First-principles data

CrRh6Pd [P4/mmm] / DFT-PBEsol (remark: doubtful) / net magnetic moment μ 0.06 Bohr magnetons per atom
Sn3Ge3Si [Cm, monoclinic], neutral tin monovacancy (V_Sn) (site 4 of 6), 42-atom simulation cell, with respect to the elemental phases / optB88-vdW (remark: doubtful: it includes the strain energy of another functional's geometry) / E_form 0.64 eV